BaCaZnNSb (space group P21/m) | SCAN (remark: doubtful: it includes the strain energy of another functional's geometry) | ΔE_mix vs. P21/m Ca2ZnNSb and P21/m Ba2ZnNSb -12.17 meV/atom